With r2SCAN+rVV10, we obtain for cubic SrTl(110)/orthorhombic IrSi(010) a work of separation of 2.17 J/m², a shortest distance across of 2.69 Å and a contact potential of -1.93 eV.
With r2SCAN+rVV10, we obtain for Pnnm RuP2(101) on Fd-3m Ge(110), fit 2 a work of separation of 2.05 J/m², a shortest distance across of 2.32 Å and an interface dipole of 0.380 eV.
With r2SCAN+rVV10, we obtain for rhombohedral RbSmS<sub>2</sub>(0001)/cubic SrF<sub>2</sub>(111) a work of separation of 0.209 J/m², a shortest distance across of 3.00 Å and an interface dipole of -0.400 eV.
Calculations on cubic MgSe(100)/cubic ScPtSb(100) with r2SCAN+rVV10 yield a work of separation of 1.02 J/m², a shortest distance across of 2.68 Å and an interface dipole of -0.865 eV.